Calculated properties

| Formula | Space group | Theory | Im ε<sub>inter</sub> at ħω = 3 eV | Im ε<sub>inter</sub> at ħω = 5 eV |
|---|---|---|---|---|
| YIrSi3 | I4mm | r2SCAN meta-GGA | 17 | 8.1 |